We ran DFT (r2SCAN) on ThGaY4S4(310) (#87) (remark: on (310), N next to Th, H to Ga, Th and Y) and found that its r2SCAN dissociative adsorption energy of NH3 (adjacent fragments) is -1.19 eV.
When Ni14VSi(011) (#47) is calculated with DFT (r2SCAN) (remark: on the VNi7 side of (011), N next to V, H to Ni), the r2SCAN dissociative adsorption energy of NH3 (adjacent fragments) is -1.29 eV.